Computed values

[PBEsol] MoSi₃C₄ (space group Cm): bulk modulus = 216 GPa
[LDA] CsHg₂GaSe₄ (space group I222) (remark: doubtful: it includes the strain energy of another functional's geometry): energy of formation = -0.6 eV per atom
[TM] NbNi2Al3 (space group P4/mmm), (110) surface, 6.0 Å film: work function = 4.6 eV
[HSE06] Y₇Pt₂Se₂ (010) surface (space group Imm2), 22.6 Å film: density of states within about 0.2 eV of the Fermi level = 0.657 states/eV per atom
[r²SCAN] YLu₂Sc₃Pd₆ (space group Immm): density of states within about 0.4 eV of the Fermi level = 0.599 states/eV per atom
[r2SCAN+rVV10] CuTiO₃ (space group P1̄) (remark: doubtful): largest spin moment on one atom = 0.677 μB
[HSE06] Pb₁₂S₁₀TeSe (space group C2/m): volume = 27 Å³ per atom
[PBEsol] avogadrite (KBF₄), (010) surface, 8.2 Å film: surface energy = 0.2 J/m²
[r2SCAN+rVV10] Ti₂S₃ (space group R3̄): density of states within about 0.4 eV of the Fermi level = 0.581 states/eV per atom
[r²SCAN] MgMnBi₂S₄Cl₂ (010) surface (space group C2/m), 3.8 Å film (remark: not the ground state): ionization potential = 5.8 eV
[r2SCAN+SOC] LaRuSi₂ (space group P2₁/m), Pt(Ru) defect, 1 in 8: density of states within about 0.4 eV of the Fermi level = 0.370 states/eV per atom
[HSE06] CoGa2 (space group I4/mmm), (100) surface, 4.0 Å film: calculated band gap = 0.0 eV